Crystal  System  Functional  Remark  Result
isolated Co atom on Cu(111) precovered with 1/4 monolayer of O  -  r2SCAN+rVV10  this method missed its lab check on metal adatoms; the adatom is metastable, as it's lower once it enters or rearranges the surface; the added element's arrangement is assumed  adatom adsorption energy, E_ads = E(slab+atom) − E(slab) − E(atom) -4.472 eV
initially bare Si(100), with buckled dimers (p(2×2)), then modified (added HBr: 0.8 per nm²)  recoil ejection of SiH from the surface, kick along the outward normal to the group SiH as a whole, which has 3 Si-Si bonds to the surface and whose Si lies 2.02 Å below the highest atom, 1.18 nm² cell at 0 K  r2SCAN  -  average Si–Si bond distance to the substrate before the kick 2.38 Å; length of the group's internal Si-H bond before the kick 1.49 Å; sum of Bader charges over the group's atoms prior to recoil 0.16 e